1. gaseous Hf(OMe)4(py), name: tetramethoxo(pyridine)hafnium: ωB97X-D3(BJ) distance from the Hf centre to the nearest ligand O atom 1.941 angstrom, longest center-to-ligand Hf–O distance 1.985 angstrom, Hf–N distance 2.435 angstrom, θ_min(N–Hf–O) 80 °, θ_max(N–Hf–O) 177 °, smallest oxygen–hafnium–oxygen angle 98 °